Crystal, Case, Method, Bond length from Rh to the ligand's carboxyl O [Å], Shortest bond length from Rh to water [Å], Longest bond length from Rh to water [Å]
[Rh(C3H2O4)(H2O)4]⁺(aq), "octahedral, singlet, ligand bound by 2 carboxyl O; ligand, in any protonation state: malonate", B3LYP-D4/C-PCM with no outer waters, 1.983, 2.050, 2.093
[Rh(C2O4)(H2O)4]⁺(aq), "octahedral, singlet, ligand bound by 2 carboxyl O; ligand, in any protonation state: oxalate", B3LYP-D4/C-PCM with no outer waters, 1.991, 2.049, 2.090